Calculated properties

| compound | symmetry | system | method | remark | result | observed |
|---|---|---|---|---|---|---|
| MgZn2S2Te | Imm2 | - | DFT-r2SCAN | - | direction-averaged lattice contribution to the thermal conductivity at 300 K 9.199 W/(m·K); average κ_L at 300 K (isotopically pure) 9.562 W/(m·K) | - |
| CaRh2GaSi | I4mm | - | PBEsol+DMFT | - | theoretical E_gap 0.00 eV | - |
| Ga3Al3TeSe2S3 | P31m | - | r²SCAN+D3(BJ) | - | mass per unit volume 3.833 g/cm3; average nearest-neighbour interatomic distance 2.405 Å; lattice parameter a 6.449 Å; lattice constant c 8.081 Å; average distance between Te and its 3 nearest neighbours 2.613 Å; average distance between Se and its 3 nearest neighbours 2.434 Å | - |
| Sr5MgS6 | C2/m | - | DFT-PBEsol | - | static relative permittivity 15.9 | - |
| C3IN | P21/m | - | rVV10 | without LO-TO splitting | top zone-centre optical mode 2210 cm-1 | - |
| NaTe | P-1 | - | DFT-HSE06 | - | V/N 35.6 A^3/atom | - |
| ZrSc2Pt3Pd3In3 | Imm2 | - | DFT-r2SCAN | doubtful: the cell and its end members may not have kept one structure | E_mix (ref. ScPtPdIn and ZrPtPdIn, both F-43m) -0.579 meV atom⁻¹ | - |
| InGa3Te3S | P3m1 | P = 2 GPa | r²SCAN+D3(BJ) | - | lattice parameter a 3.974 Å; lattice constant c 16.20 Å; mass per unit volume 5.540 g/cm3; average nearest-neighbour interatomic distance 2.543 Å; shortest In–neighbor distance in the first coordination shell 2.539 Å; longest In bond length in the first coordination shell 2.587 Å | - |
| SrCuO2 | Cmcm | - | DFT-HSE06 | - | formation energy from the elements -1.59 eV atom⁻¹ | - |
| ZrV2 | I4/mmm | - | DFT-r2SCAN | - | theoretical E_gap 0.00 eV | ZrV2 (Fd-3m): band gap = 0 eV (a metal, no gap) |
| ZnHg2SeTe2 | P3m1 | - | SCAN+rVV10 | - | formation energy from the elements -0.24 eV atom⁻¹ | - |
| Al3Zn5P4 | Cm | - | DFT-HSE06 | - | theoretical E_gap 0.00 eV | - |
| LiRb2TeF | P4/mmm | - | DFT-HSE06 | - | theoretical E_gap 1.65 eV | - |
| CsGaBr3 | C2/m | - | DFT-PBEsol | - | minimum optical phonon frequency ω_min at the Γ point (imaginary modes negative) 28.14 cm-1; mean electronic dielectric constant ε_∞ 3.116; directionally averaged long-wavelength refractive index 1.765 | - |
| Sr2CP2ClBr | Cm | - | DFT-PBEsol | - | V/N 27.2 A^3/atom | - |
| Mg2Cd3HgS6 | P3m1 | - | DFT-PBEsol | - | minimum optical phonon frequency ω_min at the Γ point (imaginary modes negative) 21.30 cm-1 | - |
| ZnGa6SnN8 | P-42m | - | PET-OMat-S (machine-learned potential) | - | V/N 12.3 A^3/atom | - |
| Nb3CN2 | Amm2 | - | DFT-PBEsol | - | DOS within ~0.4 eV of E_F 0.283 states/eV per atom | - |
| Sr4SnTe5 | I4/mmm | +1.5% uniaxial strain along [001], other dimensions held | DD-RSH-CAM | - | theoretical E_gap 1.21 eV | - |
| BaCd2 | Fd-3m | in the BaIn2 lattice | DFT (LDA) | - | DOS within ~0.2 eV of E_F 0.994 states/eV per atom | - |
| InAl2P2As | I-4m2 | - | DFT-PBEsol | - | V/N 22.8 A^3/atom | - |
| BaScAl | I4/mmm | - | DFT-r2SCAN | - | mass per unit volume 3.513 g/cm3; average nearest-neighbour interatomic distance 3.136 Å; lattice parameter a 5.008 Å; lattice constant c 15.78 Å; mean bond length between the Sc site and its 4 nearest neighbours 2.918 Å | - |
| Be2Cd2SeTe3 | Fmm2 | - | GW (G0W0@HSE06) | - | theoretical E_gap 2.54 eV | - |
| KTlGeCl5Br | Imm2 | - | rSCAN | - | hole conductivity effective mass (directional harmonic mean) 1.233 mₑ | - |
| brannerite-type MnV2O6 | - | - | DFT-r2SCAN | - | magnetization M 0.56 Bohr magnetons per atom | - |
| Ag2Zn | I4/mmm | +2.4% (100) biaxial strain | DFT-PBEsol | - | minimum optical phonon frequency ω_min at the Γ point (imaginary modes negative) 79.24 cm-1 | - |
| CrB-type TaB | - | +1.5% [001] uniaxial strain | CHGNet 0.3.0 (machine-learned potential) | - | minimum optical phonon frequency ω_min at the Γ point (imaginary modes negative) 96.23 cm-1 | - |
| Rb2MoI4Br2 | I4/mmm | - | DFT-PBEsol | - | formation energy from the elements -1.06 eV atom⁻¹ | - |
| Ba2Cu3Ga | Pmm2 | - | DFT-PBEsol | without LO-TO splitting | top zone-centre optical mode 184 cm-1 | - |
| Ba4CoCuAg2N2 | I4/mmm | - | DFT-r2SCAN | - | mass per unit volume 6.257 g/cm3; average nearest-neighbour interatomic distance 2.556 Å; lattice parameter a 8.231 Å; mean bond length between the Ba site and its 2 nearest neighbours 2.910 Å | - |
| LuScSe2BrCl | Pmm2 | in the LuScS2BrCl lattice | rVV10 | - | theoretical smallest direct gap 1.350 eV | - |
| MnBiSbO6 | P312 | - | HISS | doubtful: the cell and its end members may not have kept one structure | E_mix (ref. MnSb2O6 and MnBi2O6, both P-31m) 6.058 meV atom⁻¹ | - |